transition-state theory on ωB97M-V//r2SCAN+rVV10 run on amorphous MoO3 with 4.1 OH per nm² (a model of molybdenum's native oxide), carrying the product of O-H* + MoO2Cl2 → O-MoO2Cl* + HCl, reaction MoO2Cl* + H2 → MoHO2* + HCl, 1.46 nm² cell, gas at 10 Pa (remark: not checked against measurements; an approximate top, which may be no true saddle; one patch of a glass that a learned potential made; the precursor's own reaction is doubtful; with estimated vibrations) finished: log10 of the reverse rate constant in s⁻¹ (250 °C) = 7.5